clean silicon (001) surface with a 2×1 reconstruction, reaction C2H4(g) → C2H4* (addition to dangling bonds; one C atom bonds to each site) at neighbouring atoms of two dimers in one row (bare Si and bare Si), 2.36 nm² cell by r2SCAN+rVV10 (remark: a state with two lone dangling bonds may have a lower, spin-polarized form) -> ZPE correction to the reaction energy, separated reactants → product 0.11 eV
α-cristobalite SiO2(101) terminated by 4.9 non-geminal single silanol groups per nm², reaction O-Hf(NEtMe)3* + H → O-Hf(NEtMe)2* + HNEtMe (ligand's removal by a hydrogen atom; following O-H* + Hf(NEtMe)4 → O-Hf(NEtMe)3* + HNEtMe; the grafted Hf is bonded to one O and one OH of the surface), 1.63 nm² cell by r2SCAN+rVV10 -> ΔE_ZPE of the overall reaction, from separated reactants to separated products 0.29 eV